Calculated properties

Formula & Case & Functional & Remark & Result \\
\hline
low-density non-crystalline InGaZnO4 (mass density 5.53 g/cm³) & Ga atom (bonded to 4 O; 2.77 Å from the defect) at interstitial H (charge +1; as a hydroxyl; nearest metals Ga at 2.4 Å, In at 2.7 Å, Ga at 2.8 Å, Zn at 2.9 Å and In at 3.5 Å) & r²SCAN & not checked against measurements; a learned potential made the glass; without the cell's charged background, about 0.2 eV higher per unit of positive charge; with the core hole its sign may differ & initial-state Ga 1s core-level binding energy shift relative to the Ga average in the defect-free film 0.14 eV; initial-state Ga 1s core-level binding energy shift relative to the same atom in the defect-free structure 0.10 eV \\
Si-O bond breaking by HF2⁻(aq) in SiO2 modeled as a Si(OSiH3)3-OSiH3 cluster & 3 added explicit waters, c(etchant) = 1 mol/L, along the associative path & ωB97M-V/C-PCM//B3LYP-D4 & this method missed its lab check & maximum Gibbs energy rise from the reactants or any minimum to a later transition state at 25 °C 64.4 kJ mol⁻¹; base-10 logarithm of the per-bond Eyring rate in s⁻¹ at 25 °C and an etchant concentration of 1 mol L⁻¹ 1.5 \\
LaBr2⁻ + NH2 channel of dissociative attachment to LaBr2(NH2) in the gas phase & - & CCSD(T)//ωB97X-D3(BJ) & not checked against measurements & thermochemical threshold at 0 K 2.70 eV \\
aluminum–barium neutral-atom pair in isolation & lowest-energy state found, with respect to the isolated atoms & scalar-relativistic CCSD(T) & not checked against measurements & interaction potential at an internuclear distance of 0.25 Å 7662.4 eV; interaction potential at an internuclear distance of 0.3 Å 5108.2 eV; interaction potential at an internuclear distance of 0.4 Å 2465.6 eV; interaction potential at an internuclear distance of 0.5 Å 1334.3 eV; interaction potential at an internuclear distance of 0.6 Å 795.9 eV; interaction potential at an internuclear distance of 0.7 Å 485.4 eV \\